DFT results

Ca$_4$SbBr$_5$ (C2/m), wavelength: 355, thickness: 2000, diameter: 80, bias: 5, gap: HSE06, bands: semilocal, electron mobility: 5, hole mobility: 2.6, permittivity: 10 / a photodiode's simulation (drift-diffusion from r²SCAN+rVV10 and HSE06, with an input set by hand) (remark: with an input set by hand) / photodiode 3 dB bandwidth 0.36 GHz / quantum efficiency under 355 nm illumination 100 % / product of 3 dB bandwidth and QE 0.36 GHz / J$_{sat}$ 23.8 A/cm²
Bi$_2$MgO$_5$ (Pbca) / a photodiode's simulation (drift-diffusion, with HSE06's gap and AMSET on r²SCAN's bands) / photodiode 3 dB bandwidth 2.83 GHz / product of 3 dB bandwidth and QE 2.83 GHz / J$_{sat}$ 264.1 A/cm² / quantum efficiency under 355 nm illumination 100 %
GeSiS$_3$ (C2/m) / a photodiode's simulation (drift-diffusion, with HSE06's gap and carriers and r²SCAN+rVV10's spectrum) (remark: for evenly absorbed light, since the calculation absorbs none) / photodiode 3 dB bandwidth 10.19 GHz / J$_{sat}$ 3716.8 A/cm²
SnAsSe (Pnna) / a photodiode's simulation (drift-diffusion, with HSE06's gap and AMSET on r²SCAN's bands) / photodiode 3 dB bandwidth 3.83 GHz / product of 3 dB bandwidth and QE 3.83 GHz / J$_{sat}$ 202.1 A/cm² / quantum efficiency under 355 nm illumination 100 %
AgZn$_2$BO$_4$ (I-42m) / a photodiode's simulation (drift-diffusion, with HSE06's gap and AMSET on r²SCAN's bands) / photodiode 3 dB bandwidth 6.02 GHz / product of 3 dB bandwidth and QE 6.02 GHz / J$_{sat}$ 337.1 A/cm² / quantum efficiency under 355 nm illumination 100 %
Bi2SeS2 (R-3m) / a photodiode's simulation (drift-diffusion, with HSE06's gap and carriers and r²SCAN+rVV10's spectrum) / photodiode 3 dB bandwidth 6.84 GHz / product of 3 dB bandwidth and QE 6.83 GHz / J$_{sat}$ 1884.2 A/cm² / quantum efficiency under 850 nm illumination 100 %
Ag$_5$BiO$_4$ (P2$_1$/c) / a photodiode's simulation (drift-diffusion, with HSE06's gap and AMSET on r²SCAN's bands) / photodiode 3 dB bandwidth 0.17 GHz / product of 3 dB bandwidth and QE 0.17 GHz / J$_{sat}$ 11.2 A/cm² / quantum efficiency under 248 nm illumination 100 %
calcite-type gallium orthoborate / a photodiode's simulation (drift-diffusion, with HSE06's gap and AMSET on r²SCAN's bands) (remark: for evenly absorbed light, since the calculation absorbs none) / photodiode 3 dB bandwidth 1.86 GHz / J$_{sat}$ 732.2 A/cm²
LaTeCl (Pnma) / a photodiode's simulation (drift-diffusion, with HSE06's gap and AMSET on r²SCAN's bands) / photodiode 3 dB bandwidth 1.85 GHz / product of 3 dB bandwidth and QE 1.85 GHz / J$_{sat}$ 151.2 A/cm² / quantum efficiency under 355 nm illumination 100 %
MgHfN$_2$ (I4$_1$/amd) / a photodiode's simulation (drift-diffusion, with HSE06's gap and carriers and r²SCAN's spectrum) (remark: for evenly absorbed light, since the calculation absorbs none) / photodiode 3 dB bandwidth 59.73 GHz / J$_{sat}$ 55697.6 A/cm²
caesium telluride (Pnma) / a photodiode's simulation (drift-diffusion, with HSE06's gap and AMSET on r²SCAN's bands) / photodiode 3 dB bandwidth 1.46 GHz / product of 3 dB bandwidth and QE 1.46 GHz / J$_{sat}$ 89.4 A/cm² / quantum efficiency under 355 nm illumination 100 %
LaPO4 (P21/c), wavelength: 193, thickness: 1000, diameter: 30, bias: 2, gap: HSE06, bands: hse06 / a photodiode's simulation (drift-diffusion, with HSE06's gap and carriers and r²SCAN's spectrum) (remark: for evenly absorbed light, since the calculation absorbs none) / photodiode 3 dB bandwidth 0.64 GHz / J$_{sat}$ 494.6 A/cm²
α-zinc dichloride / a photodiode's simulation (drift-diffusion, with HSE06's gap and AMSET on r²SCAN's bands) / photodiode 3 dB bandwidth 3.57 GHz / product of 3 dB bandwidth and QE 3.55 GHz / J$_{sat}$ 440.1 A/cm² / quantum efficiency under 213 nm illumination 100 %
diindium pentatelluride(I) / a photodiode's simulation (drift-diffusion, with HSE06's gap and AMSET on r²SCAN's bands) / photodiode 3 dB bandwidth 2.18 GHz / product of 3 dB bandwidth and QE 2.18 GHz / J$_{sat}$ 412.6 A/cm² / quantum efficiency under 670 nm illumination 100 %
SrSCl (Cmce), wavelength: 355, thickness: 2000, diameter: 50, bias: 3, gap: HSE06, bands: semilocal / a photodiode's simulation (drift-diffusion, with HSE06's gap and AMSET on r²SCAN's bands) / photodiode 3 dB bandwidth 0.38 GHz / quantum efficiency under 355 nm illumination 66 % / product of 3 dB bandwidth and QE 0.25 GHz / J$_{sat}$ 60.6 A/cm²
BaSr$_2$O$_3$ (P-3m1) / a photodiode's simulation (drift-diffusion, with HSE06's gap and AMSET on r²SCAN's bands) / photodiode 3 dB bandwidth 2.40 GHz / product of 3 dB bandwidth and QE 2.40 GHz / J$_{sat}$ 412.3 A/cm² / quantum efficiency under 248 nm illumination 100 %
orthorhombic ZnSnN2 (Pna21) / a photodiode's simulation (drift-diffusion, with HSE06's gap and AMSET on r²SCAN's bands) / photodiode 3 dB bandwidth 10.99 GHz / product of 3 dB bandwidth and QE 10.99 GHz / J$_{sat}$ 1556.4 A/cm² / quantum efficiency under 248 nm illumination 100 %
Rb$_3$BiO$_4$ (R3c) / a photodiode's simulation (drift-diffusion, with HSE06's gap and AMSET on r²SCAN's bands) / photodiode 3 dB bandwidth 0.25 GHz / product of 3 dB bandwidth and QE 0.24 GHz / J$_{sat}$ 1.71 A/cm² / quantum efficiency under 248 nm illumination 98 %
orthorhombic trizirconium tetranitride / a photodiode's simulation (drift-diffusion, with HSE06's gap and AMSET on r²SCAN's bands) / photodiode 3 dB bandwidth 9.10 GHz / product of 3 dB bandwidth and QE 8.88 GHz / J$_{sat}$ 8281.6 A/cm² / quantum efficiency under 430 nm illumination 98 %
gamma-magnesium orthogermanate / a photodiode's simulation (drift-diffusion, with HSE06's gap and AMSET on r²SCAN's bands) / photodiode 3 dB bandwidth 11.46 GHz / product of 3 dB bandwidth and QE 11.46 GHz / J$_{sat}$ 870.7 A/cm² / quantum efficiency under 193 nm illumination 100 %
senarmontite (diantimony trioxide) / a photodiode's simulation (drift-diffusion, with HSE06's gap and carriers and r²SCAN's spectrum) (remark: for evenly absorbed light, since the calculation absorbs none) / photodiode 3 dB bandwidth 0.78 GHz / J$_{sat}$ 205.2 A/cm²
ordered Hg$_{0.75}$Zn$_{0.25}$S (P-43m) / a photodiode's simulation (drift-diffusion, with HSE06's gap and AMSET on r²SCAN's bands) / photodiode 3 dB bandwidth 11.90 GHz / product of 3 dB bandwidth and QE 11.90 GHz / J$_{sat}$ 799.3 A/cm² / quantum efficiency under 355 nm illumination 100 %
dilithium metasilicate (Cmc2$_1$), wavelength: 193, thickness: 2000, diameter: 50, bias: 3, gap: HSE06, bands: semilocal, hole mobility: 1 / a photodiode's simulation (drift-diffusion from r²SCAN and HSE06, with an input set by hand) (remark: with an input set by hand; for evenly absorbed light, since the calculation absorbs none) / photodiode 3 dB bandwidth 0.15 GHz / J$_{sat}$ 24.5 A/cm²
SrLa2Te4 (I-42d) / a photodiode's simulation (drift-diffusion, with HSE06's gap and carriers and r²SCAN+rVV10's spectrum) (remark: for evenly absorbed light, since the calculation absorbs none) / photodiode 3 dB bandwidth 2.92 GHz / J$_{sat}$ 912.7 A/cm²
antimony(III) selenide (Pnma) / a photodiode's simulation (drift-diffusion, with HSE06's gap and AMSET on r²SCAN's bands) / photodiode 3 dB bandwidth 1.19 GHz / product of 3 dB bandwidth and QE 1.19 GHz / J$_{sat}$ 338.3 A/cm² / quantum efficiency under 670 nm illumination 100 %
Sc2MoO6 (P42/mnm) / a photodiode's simulation (drift-diffusion, with HSE06's gap and AMSET on r²SCAN's bands) / photodiode 3 dB bandwidth 0.79 GHz / product of 3 dB bandwidth and QE 0.79 GHz / J$_{sat}$ 206.4 A/cm² / quantum efficiency under 248 nm illumination 100 %
ordered In$_{0.25}$Ga$_{0.75}$Se (P6$_3$mc) / a photodiode's simulation (drift-diffusion, with HSE06's gap and AMSET on r²SCAN's bands) / photodiode 3 dB bandwidth 31.58 GHz / product of 3 dB bandwidth and QE 22.12 GHz / J$_{sat}$ 5611.8 A/cm²
ordered Ba$_{0.5}$Sr$_{0.5}$O$_2$ (C2/m) / a photodiode's simulation (drift-diffusion, with HSE06's gap and AMSET on r²SCAN's bands) / photodiode 3 dB bandwidth 0.67 GHz / product of 3 dB bandwidth and QE 0.67 GHz / J$_{sat}$ 101.5 A/cm² / quantum efficiency under 193 nm illumination 100 %
Cs2Cu2ZrSe4 (C222) / a photodiode's simulation (drift-diffusion, with HSE06's gap and carriers and r²SCAN+rVV10's spectrum) (remark: for evenly absorbed light, since the calculation absorbs none) / photodiode 3 dB bandwidth 2.84 GHz / J$_{sat}$ 916.8 A/cm²
sodium orthoplumbate (Cmcm), wavelength: 213, thickness: 1200, diameter: 40, bias: 3, gap: HSE06, bands: semilocal / a photodiode's simulation (drift-diffusion, with HSE06's gap and AMSET on r²SCAN's bands) / photodiode 3 dB bandwidth 7.078 GHz / quantum efficiency under 213 nm illumination 100 % / product of 3 dB bandwidth and QE 7.08 GHz / J$_{sat}$ 422.7 A/cm²
Ba$_3$ZnO$_4$ (R-3c) / a photodiode's simulation (drift-diffusion, with HSE06's gap and AMSET on r²SCAN's bands) (remark: for evenly absorbed light, since the calculation absorbs none) / photodiode 3 dB bandwidth 0.39 GHz / J$_{sat}$ 179.5 A/cm²
SrGa$_2$Te$_4$ (Cccm) / a photodiode's simulation (drift-diffusion, with HSE06's gap and AMSET on r²SCAN's bands) / photodiode 3 dB bandwidth 10.71 GHz / product of 3 dB bandwidth and QE 10.71 GHz / J$_{sat}$ 708.4 A/cm² / quantum efficiency under 213 nm illumination 100 %